Calculated properties

Within DFT-r2SCAN, interstitial Se in HfZrN2 (R-3m) (remark: with one N atom pushed out of its site, with the framework broken) is found to have a binding energy for single-Se insertion of -7.46 eV.